Simulation summary

Compound; Space group; Theory; Result
Sc2Pt3CuSi4; P-4m2; DFT (r2SCAN); "nearest neighbours (Pt–Si) 2.35 Å; nearest neighbours (Cu–Si) 2.42 Å; nearest neighbours (Sc–Si) 2.92 Å"
orthorhombic Au₅Cu; Amm2; DFT (r2SCAN); "nearest neighbours (Cu–Au) 2.73 Å; nearest neighbours (Au–Au) 2.78 Å"
Sn3TeS8; R-3m; r2SCAN+rVV10; "nearest neighbours (Sn–S) 2.58 Å; nearest neighbours (Te–S) 2.66 Å"
trigonal Sb₂TeY₃; P-3m1; r2SCAN+rVV10; "nearest neighbours (Y–Sb) 3.03 Å; nearest neighbours (Y–Te) 3.15 Å"
orthorhombic CoPtRuTa; Pmmm; DFT (r2SCAN); "nearest neighbours (Co–Pt) 2.68 Å; nearest neighbours (Ta–Ru) 2.68 Å"
triclinic C₁₃H₈ClNO₃; P-1; r2SCAN+rVV10; "nearest neighbours (C–H) 1.08 Å; nearest neighbours (O–N) 1.23 Å; nearest neighbours (C–O) 1.35 Å; nearest neighbours (C–C) 1.38 Å; nearest neighbours (C–Cl) 1.73 Å"
tetragonal Al₂Co₂IrMn₂Rh; P-4m2; DFT (r2SCAN); "nearest neighbours (Co–Al) 2.53 Å; nearest neighbours (Rh–Al) 2.53 Å; nearest neighbours (Mn–Co) 2.54 Å; nearest neighbours (Mn–Ir) 2.54 Å"
triclinic Bi₂Cl₇Se₄; P-1; r2SCAN+rVV10; "nearest neighbours (Se–Se) 2.32 Å; nearest neighbours (Bi–Cl) 2.54 Å"
LaNb8O14; Pbam; DFT (r2SCAN); "nearest neighbours (Nb–O) 1.93 Å; nearest neighbours (La–O) 2.58 Å"
Ce2HSe2F; P-6m2; DFT (r2SCAN); "nearest neighbours (Ce–F) 2.39 Å; nearest neighbours (Ce–H) 2.39 Å; nearest neighbours (Ce–Se) 3.10 Å"
tetragonal CoNb₂Rh; P4/mmm; DFT (r2SCAN); "nearest neighbours (Nb–Co) 2.67 Å; nearest neighbours (Nb–Rh) 2.79 Å"
triclinic CsF₈Hg₂Na; P-1; DFT (r2SCAN); "nearest neighbours (Hg–F) 2.04 Å; nearest neighbours (Na–F) 2.39 Å; nearest neighbours (Cs–F) 2.90 Å"
orthorhombic Ag₃Ga₈La₃; Immm; DFT (r2SCAN); "nearest neighbours (Ga–Ga) 2.56 Å; nearest neighbours (Ag–Ga) 2.69 Å; nearest neighbours (La–Ga) 3.15 Å"
hexagonal Bi₃OSe₃; P6₃/m; r2SCAN+rVV10; "nearest neighbours (Bi–O) 2.21 Å; nearest neighbours (Bi–Se) 2.89 Å"
monoclinic Bi₃Ca₂In₄; C2/m; r2SCAN+rVV10; "nearest neighbours (In–In) 3.03 Å; nearest neighbours (In–Bi) 3.22 Å; nearest neighbours (Ca–Bi) 3.23 Å"
monoclinic AgBa₃Nb₂O₉; C2/m; DFT (r2SCAN); "nearest neighbours (Nb–O) 1.88 Å; nearest neighbours (Ag–O) 2.15 Å; nearest neighbours (Ba–O) 2.84 Å"
CsCl-type ZnZr; -; DFT (r2SCAN); nearest neighbours (Zr–Zn) 2.88 Å
hexagonal Cr₄GeN₂Sn; P-6m2; DFT (r2SCAN); "nearest neighbours (Cr–N) 1.99 Å; nearest neighbours (Cr–Ge) 2.63 Å; nearest neighbours (Cr–Sn) 2.86 Å"
tetragonal FeNi₄Rh₄; I4/mmm; DFT (r2SCAN); "nearest neighbours (Ni–Ni) 2.51 Å; nearest neighbours (Fe–Rh) 2.59 Å; nearest neighbours (Rh–Rh) 2.59 Å"
orthorhombic Ba₅Ga₆O₁₄; Cmc2₁; DFT (r2SCAN); "nearest neighbours (Ga–O) 1.79 Å; nearest neighbours (Ba–O) 2.53 Å"
triclinic C₁₀H₅ClO₃; P-1; r2SCAN+rVV10; "nearest neighbours (C–H) 1.08 Å; nearest neighbours (C–O) 1.22 Å; nearest neighbours (C–C) 1.36 Å; nearest neighbours (C–Cl) 1.72 Å"
ScMn12; I-4m2; DFT (r2SCAN); "nearest neighbours (Mn–Mn) 2.49 Å; nearest neighbours (Sc–Mn) 3.05 Å"
triclinic Cl₉CuNb₃Rb; P-1; DFT (r2SCAN); "nearest neighbours (Cu–Cl) 2.27 Å; nearest neighbours (Nb–Cl) 2.45 Å; nearest neighbours (Rb–Cl) 3.38 Å"
Mg2Ti3VS8; Cm; DFT (r2SCAN); "nearest neighbours (Mg–S) 2.39 Å; nearest neighbours (Ti–S) 2.43 Å; nearest neighbours (V–S) 2.48 Å"